Calculations on an O atom (bonded to 1 Ga and 2 Zn; to 1 In, 1 Ga and 2 Zn without the defect; 2.25 Å from the defect) at interstitial H (charge -1; as a hydroxyl; nearest metals Zn at 2.4 Å, Ga at 2.6 Å, In at 2.6 Å, In at 2.9 Å and Zn at 3.2 Å) in InGaZnO4 (amorphous) with DFT-r2SCAN (remark: such values missed their lab check; a learned potential made the glass; it may ionize in a larger cell; metals trap two of the electrons, and in HSE06 such forms are almost never as stable as charge +1; includes a lasting rearrangement of the glass) yield a quadrupole coupling C_Q of ¹⁷O of 3.54 MHz and a field-gradient asymmetry η of 0.69. Calculations on an O atom (bonded to 1 In and 3 Zn; 2.67 Å from the defect) at an O vacancy holding one H (charge -1; as H on metal; the missing O was bonded to 3 In; nearest metals In at 1.4 Å, In at 2.1 Å, In at 2.3 Å, Zn at 2.9 Å and Zn at 3.3 Å) in amorphous InGaZnO_x (In/Ga/Zn molar ratio 4/2/3) with LAK on r2SCAN geometries (remark: such values missed their lab check; a learned potential made the glass; it may ionize in a larger cell; metals trap two of the electrons, and in HSE06 such forms are almost never as stable as charge +1) yield a quadrupole coupling C_Q of ¹⁷O of -1.07 MHz. Calculations on an O atom (bonded to 2 Ga and 1 Zn; 3.90 Å from the defect) at interstitial H (charge +1; as a hydroxyl; nearest metals Zn at 2.2 Å, Zn at 2.4 Å, Zn at 2.4 Å, Ga at 2.6 Å and Zn at 2.8 Å) in amorphous InGaZnO_x (In/Ga/Zn molar ratio 1/3/6) with HSE06 on r2SCAN geometries (remark: such values missed their lab check; a learned potential made the glass; includes a lasting rearrangement of the glass) yield a quadrupole coupling C_Q of ¹⁷O of 5.23 MHz. Calculations on an O atom (bonded to 3 In and 1 Zn; 3.78 Å from the defect) at an O vacancy holding one H (charge +1; as H on metal; the missing O was bonded to 1 In and 3 Zn; nearest metals Zn at 1.9 Å, In at 1.9 Å, Zn at 2.1 Å, Zn at 2.6 Å and Zn at 3.3 Å) in amorphous In-Zn mixed oxide with a molar In-to-Zn ratio of 1:1 with DFT-r2SCAN (remark: such values missed their lab check; a learned potential made the glass) yield a quadrupole coupling C_Q of ¹⁷O of 2.75 MHz and a field-gradient asymmetry η of 0.73.